Computed values

revPBE predicts that a neutral O vacancy (next to 1 Ta and 1 Ti) in Sr2TiTaO6 [P4/mmm] (30-atom cell) has a density of states within about 0.4 eV of the Fermi level of 0.275 states/eV per atom.
r2SCANh gives stannite Cu2CdSnS4 [I-42m] (remark: doubtful) a computed widest gap near the Fermi level of 0.910 eV. As measured, it has a band gap of 1.38 eV (tetragonal).
DFT-LDA predicts that In9AlGa2Te3Se9 [P31m] (remark: doubtful: it includes the strain energy of another functional's geometry) has an energy of formation of -0.44 eV per atom.
DFT-LDA predicts that TaWMoAs2P [Cm] has a volume of 15.5 Å³ per atom.
PBE+D4 predicts that the (11-20) surface of KO3Br [R3m] (5.9 Å film) has an electron affinity of 2.37 eV.
GGA-PBEsol predicts that the point defect Mo_Ti in Ti4NbRu5 [P4/m] (1-in-12 replacement) has a substitution energy of 2.33 eV.
r2SCAN+D3(BJ) gives the point defect Sc_Ta in TaMoS3Se [P3m1] (1-in-4 replacement) a lattice constant a of 3.311 Å, a lattice constant c of 12.39 Å, a mean distance from the doped site to its 6 nearest neighbours of 2.522 Å and a change in volume per atom of 1.817 %.
GGA-PBEsol gives the (11-20) surface of TaMoCN [P3m1] (film 4.4 angstroms in thickness) a work function of 4.12 eV.
r²SCAN predicts that the (11-20) surface of CaGaGeH [P3m1] (6.2 Å film) has a computed band gap of 0.48 eV.
PET-OMat-S (machine-learned potential) predicts that the (100) surface of InGa2PSb2 [I-4m2] (film 6.4 angstroms in thickness) has a surface energy of 0.43 J/m².
GGA-PBEsol gives the (110) surface of RhPt [P4/mmm] (film 5.8 angstroms in thickness) a work function of 5.45 eV.
optB88-vdW predicts that Co substituting for Al in ScAlO3 [R3c] (12.5% Co) has a computed widest gap near the Fermi level of 1.817 eV and a computed gap between filled and empty levels of 1.767 eV.